DFT results

## W$_{3}$Si$_{5}$C$_{8}$ (Cm), neutral silicon-on-carbon antisite ($\mathrm{Si_{C}}$) (site 4 of 8), 32 atoms/cell
r2SCAN+SOC results
density of states N(E) averaged over approximately E$_{F}$ ± 0.4 eV: 0.199 states/eV per atom